DFT results

crystal & symmetry & system & method & remark & result \\
\hline
Al$_4$PAs$_3$ & P$\bar{4}$m2, tetragonal & substitutional silicon impurity at the phosphorus site, 1 in 4 & r²SCAN+D3(BJ)-ATM & doubtful & total spin magnetic moment of the cell 0.259 Bohr magnetons; largest local spin magnetic moment μ$_{spin}$ 0.069 Bohr magnetons \\
Ca2Rh3AlSi4 & P-4m2 & neutral Rh-on-Ca antisite, 30-atom cell, from the pure elements & SevenNet-0 (machine-learned potential) & - & formation energy 1.73 eV \\
AlSc$_5$N$_6$ & Cmmm, orthorhombic & neutral vacancy on the scandium sublattice (site 2 of 3), 24-atom cell & GGA-PBEsol & doubtful & total spin magnetic moment of the cell 0.253 Bohr magnetons; largest local spin magnetic moment μ$_{spin}$ 0.036 Bohr magnetons \\
Ru2PtNiAl4 & P4/mmm & Li substituting for Ni, 1 in 4 & HSE06 hybrid DFT & - & N(E) within ~0.4 eV of E$_F$ 0.198 states/eV per atom \\